When SnCr2Cs3Cl9 (C2) is calculated with HSE06, the size of the largest magnetic moment inside any chromium atomic sphere is 3.45 Bohr magnetons.